First-principles data

According to DFT-LDA, LuScTe [P4/nmm, no. 129] has a formation energy per atom of -0.87 eV atom⁻¹. At the HSE06 hybrid DFT level, ZrRuAuZn [I-4m2, no. 119] shows a calculated VBM–CBM gap of 0.00 eV. At the PET-OMat-S (machine-learned potential) level, Ba4AuZn [P4/mmm, no. 123] (remark: without LO-TO splitting) shows a highest phonon wavenumber at q = 0 (without LO–TO splitting) of 96 cm-1. At the r2SCAN meta-GGA level, NiIn2 [I4/mcm, no. 140] shows a minimum optical phonon frequency ω_min at the Γ point (imaginary modes negative) of 72.09 cm-1. According to DFT (PBEsol), In2Ga2N3As [P3m1, no. 156] (remark: without LO-TO splitting) has a highest phonon wavenumber at q = 0 (without LO–TO splitting) of 616 cm-1. At the HSE06 hybrid DFT level, Au2HgSiS2Se2 [Fmm2] shows a calculated lowest direct bandgap of 0.477 eV and a harmonic average of the effective mass of holes over crystal directions of 0.180 m_e. At the r2SCAN meta-GGA level, LuInS2 [P63/mmc] shows a minimum optical phonon frequency ω_min at the Γ point (imaginary modes negative) of 31.44 cm-1. At the PET-OMat-S (machine-learned potential) level, LaMnBiO6 [P312] (remark: not the ground state) shows an elastic stiffness c44 of 50.17 GPa, a Poisson's ratio νH in the Hill approximation of 0.328, a longitudinal wave speed cL in a polycrystal of 5.380 km/s, a polycrystalline shear wave velocity of 2.722 km/s and a Debye temperature (elastic) of 373.8 K. According to WC, AgPd [I41/amd, no. 141] has a calculated VBM–CBM gap of 0.00 eV. At the BLYP level, YPdZnSi2 [I-4m2, no. 119] shows a density of states N(E) averaged over approximately EF ± 0.2 eV of 0.207 states/eV per atom. According to DFT (PBEsol), MoPt2 [Immm, no. 71] (-1.5% strain along [100], no Poisson relaxation) has a density of states N(E) averaged over approximately EF ± 0.2 eV of 0.598 states/eV per atom, an average electron speed at the Fermi level of 5.447 10⁵ m/s, a strain energy of 5.631 meV per atom and an applied uniaxial stress (σ > 0 for tension) of -8.445 GPa. According to HSE06 hybrid DFT, Ca2La4Sn2PN [I4/mmm] has a formation energy per atom of -1.00 eV atom⁻¹. At the HISS level, Cr4N [Cmmm, no. 65] (remark: doubtful: it relaxed to a cell whose proportions differ from the given one's by over 8%) shows an atomic volume of 10.1 Å3/atom. At the DFT (PBEsol) level, ZnZrNi2 [P4/mmm] (on the lattice of MgZrNi2) shows a calculated VBM–CBM gap of 0.00 eV. At the DFT-LDA level, Tl2Ga2AlAs5 [I-4m2] shows an atomic volume of 25.0 Å3/atom. According to r2SCAN+rVV10, PbCdS2 [Amm2] has a density of 6.739 g/cm³, a mean NN distance of 2.677 angstrom, a unit cell dimension a of 4.079 angstrom, a b-axis lattice constant of 3.924 angstrom, a unit-cell edge length c of 11.81 angstrom and a Cd-site bond distance averaged over the first neighbor shell of 2.518 angstrom. At the WC level, Rb2NaKH4 [Cmmm] (remark: doubtful) shows a harmonic average of the effective mass of holes over crystal directions of 1.994 m_e. At the evGW@r2SCAN level, Sr3AsSb [Pmmn, no. 59] (lattice fixed to that of Sr3AsBi) shows a calculated lowest direct bandgap of 1.431 eV. According to DFT-LDA, ordered Mo0.5W0.5O2 [P4/mmm, no. 123] (remark: doubtful: a missing or small moment may come from starting with too little spin, or none) has a largest local spin magnetic moment μ_spin of 1.313 μB. At the PBEsol+SOC level, BaAgZn2 [R3m] shows a density of states N(E) averaged over approximately EF ± 0.2 eV of 0.591 states/eV per atom and an average electron speed at the Fermi level of 5.432 10⁵ m/s. According to r2SCAN meta-GGA, SrSiN2 [I-42d, no. 122] has a density of 4.543 g/cm³, a mean NN distance of 1.968 angstrom, a unit cell dimension a of 5.416 angstrom, a unit-cell edge length c of 7.164 angstrom and a mean separation ⟨d⟩ between silicon and its 4 closest neighbors of 1.754 angstrom. According to r2SCAN+SOC, Zn2Ge2P3Sb [C2, no. 5] (remark: doubtful) has an electron effective mass of 0.13 m_e. According to DFT (PBEsol), Sc4ZrRh [P4/mmm] has a basal-plane ρλ of 14.84 10⁻¹⁶ Ω m², a Poisson's ratio νH in the Hill approximation of 0.315, a longitudinal wave speed cL in a polycrystal of 4.863 km/s, a polycrystalline shear wave velocity of 2.526 km/s and a Debye temperature (elastic) of 304.7 K. At the DFT (PBEsol) level, VPd2Cu [P4/mmm, no. 123] shows an elastic stiffness c13 of 161.3 GPa, an elastic stiffness c33 of 265.1 GPa, an elastic stiffness c44 of 109.0 GPa, an orientationally averaged unscreened plasma frequency of 5.208 eV, a Drude ħω_p (ab-plane component) of 5.478 eV and a Drude ħω_p (c-axis component) of 4.622 eV.